tetragonal MnNi4 (I4/m, tetragonal) | HSE06 hybrid DFT (remark: doubtful: it relaxed to a cell whose proportions differ from the given one's by over 8%) | N(E) within ~0.4 eV of E_F 0.352 states/eV per atom | spin polarisation in the vicinity of the Fermi level -37.07 % | largest single-site spin moment (m_max) 4.057 μB [expt.: Ni0.8Mn0.2 (alloy): ordered moment 0.98 μB (for Mn, 96 K, in 20 kOe field, neutron diffuse scattering)]
HfV2PtS8 (C2/m), on the lattice of HfSn2PtS8 | MVS | N(E) within ~0.4 eV of E_F 0.479 states/eV per atom | spin polarisation in the vicinity of the Fermi level 85.72 % | largest single-site spin moment (m_max) 1.182 μB